Sc2OsZn [Fm-3m]; DFT (r2SCAN); D_calc: 8.35 g/cc; formation energy with respect to competing phases: 24 meV/atom; cohesion energy: 4.89 eV atom⁻¹; density of states at the Fermi energy: 0.45 per eV per atom
Zr3Re3SiP2 [P-62m]; DFT (PBEsol); D_calc: 11.09 g/cc; density of states at the Fermi energy: 0.30 per eV per atom
K2Sr2PbO5 [C2/m]; DFT (r2SCAN); D_calc: 5.42 g/cc; cohesion energy: 4.22 eV atom⁻¹
AcOI (actinium oxyiodide) [P4/nmm]; r²SCAN+D4; D_calc: 7.37 g/cc; formation energy with respect to competing phases: -183 meV/atom
CdMnSe2 [P-4m2]; r²SCAN+rVV10; D_calc: 5.11 g/cc; formation energy with respect to competing phases: 15 meV/atom; cohesion energy: 3.36 eV atom⁻¹
SnCSb [P-3m1]; r²SCAN+rVV10; D_calc: 5.93 g/cc; formation energy with respect to competing phases: 65 meV/atom; cohesion energy: 4.60 eV atom⁻¹; density of states at the Fermi energy: 0.28 per eV per atom
Cs2MoO2S2 [C2/c]; r²SCAN+rVV10; D_calc: 3.95 g/cc; formation energy with respect to competing phases: -8 meV/atom; cohesion energy: 4.54 eV atom⁻¹
TiO(OH)2 (metatitanic acid) [Amm2]; r²SCAN+D4; D_calc: 3.14 g/cc; formation energy with respect to competing phases: 58 meV/atom